Task: estimate the rev-vdW-DF2//r2SCAN+rVV10 result for the reaction [C5H14NSi]* + HfI4 → I* + [C5H14NSi]HfI3* at a full inhibitor layer of (dimethylamino)trimethylsilane (bound by SiMe3(NMe2) → SiC5H14N* + ½ H2; 1.9 per nm²) on clean Ru(0001) (1.57 nm² cell) (remark: not checked against measurements).
Answer: reaction energy with the products still adsorbed, referenced to the separated reactants -0.65 eV

Task: estimate the optB88-vdW//rev-vdW-DF2 result for a NO surface species on tetragonal MoSi$_{2}$(110) with Mo and Si in the outermost layer (remark: the same calculation in rev-vdW-DF2 missed its lab check; some starts fell apart, so it may be short-lived).
Answer: E$_{ads}$ (negative if bound) -3.19 eV and energy of formation from NH$_{3}$(g), H$_{2}$O(g) and H$_{2}$(g) 0.91 eV